Simulation summary

## Cs₂TiClBr₅ (I4mm), (100) surface, 14.9 Å film
r2SCAN results
ionization energy: 6.65 eV